{"compound": "Ca2PdAu3Zn4", "space_group": "P-4m2", "method": "r2SCAN meta-GGA", "elastic constant (C11) [GPa]": 85.1, "elastic constant (C12) [GPa]": 72.6, "elastic constant (C13) [GPa]": 83.3, "elastic constant (C33) [GPa]": 126, "elastic constant (C44) [GPa]": 23.8, "elastic constant (C66) [GPa]": 25.4}
{"compound": "Sr2Ag3AuAl4", "space_group": "P-4m2", "method": "r2SCAN meta-GGA", "mean Bader charge (Sr) [e]": 1.39, "mean Bader charge (Ag) [e]": -1.59, "mean Bader charge (Au) [e]": -1.93, "mean Bader charge (Al) [e]": 0.98}